Computed values

Task: estimate the PBEsol+DMFT result for Ba4TaRu3O12 in R-3m.
Answer: largest lasting moment of a d shell in the paramagnet 0.861 μB and largest instantaneous moment of a d shell 1.608 μB

Task: estimate the GGA-PBEsol result for MgSc2Zn in P4/mmm.
Answer: volume 20.4 Å³ per atom